We ran PBEsol at r2SCAN's lattice on Si on Ga's site next to Ti on Ga's site in β-Ga2O3 [C2/m] (charge +1, at a 4-fold site of Ga and a 6-fold site of Ga, Cs symmetry) and found that its average Si–O bond length over 4 bonds to the defect Si is 1.659 Å.